DFT (r2SCAN) predicts that Al7P6Sb (space group Cm) (at 2 GPa) has a hole mass (harmonic mean over directions) of 0.354 m_e. DFT-LDA predicts that SrPtGa2Si (space group I4mm) (at 7.5 GPa) has a calculated band gap of 0.00 eV. hybrid DFT (HSE06) gives TaPt7 (space group Fm-3m) (on the lattice of TaIr7) a density of states within about 0.2 eV of the Fermi level of 0.681 states/eV per atom. DFT-LDA gives Sr2CoZnO2S2 (space group P3m1) (on the lattice of Sr2CoZnO2Se2) a largest spin moment on one atom of 2.328 μB. hybrid DFT (HSE06) predicts that In8P3Sb5 (space group Cm) (Cm order with 42% unlike pairs) (remark: doubtful: it includes the strain energy of another functional's geometry) has an energy relative to the Cm order with 54% unlike pairs of 4.604 meV/atom. MACE-MPA-0 (machine-learned potential) predicts that Ti2AuAl (space group I4/mmm) has a formation energy of -0.46 eV/atom. DFT (r2SCAN) gives Ga5Al2As5Sb2 (space group R3m) (+1.5% uniaxial strain along [0001]) a volume of 24.8 Å³/atom. DFT (PBEsol) predicts that Tl2TiFCl4 (space group P4/mmm) has a magnetic moment of 0.12 μB/atom. DFT (PBEsol) predicts that HgZn3S3Te (space group P3m1) has a calculated band gap of 0.00 eV. DFT (PBEsol) predicts that Cu2ScInO4 (space group R-3m) has an electron effective mass of 0.61 m_e. DFT (PBEsol) gives CsMg2Cd2As3 (space group Pmmm) (remark: without LO-TO splitting) a highest zone-center phonon of 265 cm-1. DFT (PBEsol) gives MoPSb (space group Cmc21) a volume of 17.5 Å³/atom. SevenNet-l3i5+D3(BJ) (machine-learned potential) gives Ga5Al3Se5S3 (space group P3m1) (remark: without LO-TO splitting) a highest zone-center phonon of 520 cm-1. rSCAN gives L21 HfCo2Sn a density of states within about 0.2 eV of the Fermi level of 0.181 states/eV per atom, a mean Fermi velocity of 5.462 10⁵ m/s, a spin polarisation near the Fermi level of 99.52 % and a largest spin moment on one atom of 1.182 μB. SevenNet-0 (machine-learned potential) predicts that BaLaFeTaO6 (space group Cm) has a lowest optical phonon at the zone centre (negative if imaginary) of -60.93 cm⁻¹. AM05 predicts that Na6CdSn2 (space group C2/m) (-3% biaxial strain in the (100) plane) has a density of states within about 0.2 eV of the Fermi level of 0.177 states/eV per atom.